cyclopentadiene on the Mo(321) surface; detailed balance with unit sticking on RPBE//rev-vdW-DF2 (remark: the same calculation in rev-vdW-DF2 missed its lab check on binding energies); log10 of the desorption rate constant in s⁻¹ (200 °C) 2.8; log10 of the desorption rate constant in s⁻¹ (300 °C) 5.4; log10 of the desorption rate constant in s⁻¹ (400 °C) 7.2